DFT results

Calculations on the magnesium nickel iron oxide MgNiFe₄O₈ (space group R3m) (under 6 GPa pressure) with GGA-PBE yield a density of states within about 0.4 eV of the Fermi level of 0.489 states/eV per atom, a spin polarisation near the Fermi level of -9.23 % and a largest spin moment on one atom of 3.786 μB.
With r2SCAN+rVV10, we obtain for the cadmium tin selenide CdSnSe₂ (space group P4mm) a theoretical band gap of 0.00 eV.
Calculations on ordered Hf₀.₅Ti₀.₅N (space group P4/mmm) (under biaxial strain of +1.5% in the (001) plane) with PET-OMat-S (machine-learned potential) yield a lowest optical phonon at the zone centre (negative if imaginary) of 193.8 cm⁻¹.
With MACE-MPA-0 (machine-learned potential), we obtain for MgCdZnSe3 (space group P3m1) a formation energy of -0.70 eV/atom.
With GGA-PBE, we obtain for τ-MnAl (space group P4/mmm) a density of states within about 0.2 eV of the Fermi level of 0.540 states/eV per atom, a mean Fermi velocity of 4.630 10⁵ m/s, a spin polarisation near the Fermi level of -39.57 % and a largest spin moment on one atom of 2.369 μB. When MnAl (τ, P4/mmm) is measured, the ordered moment is 1.94 μB (for Mn).
With r²SCAN, we obtain for Ge₅Si₇ (space group P3m1) a theoretical band gap of 0.42 eV.
Calculations on the barium vanadium selenide BaVSe₃ (space group P6₃/mmc) (FM) with GGA-PBE yield a net magnetic moment of 0.17 μB/atom.
Calculations on TiMnO4 (space group Cmmm) with GGA-PBE yield a formation energy of -2.34 eV/atom.
With HSE, we obtain for a two-dimensional crystal of Sn₃S₂Se₄ a theoretical smallest direct gap of 1.570 eV.
With r²SCAN, we obtain for Ta4FeS8 (space group F-43m) (remark: doubtful: it includes the strain energy of another functional's geometry) a formation energy of -1.07 eV/atom.
Calculations on wurtzite Si₀.₅Ge₀.₅ (space group P6₃mc) (under uniaxial strain of -2.25% in the [1-100] direction) with r²SCAN yield a lowest optical phonon at the zone centre (negative if imaginary) of 75.55 cm⁻¹.
With GGA-PBEsol, we obtain for the hafnium chromium nitride Hf₃CrN₄ (space group Pm-3m) a formation energy of -1.55 eV/atom.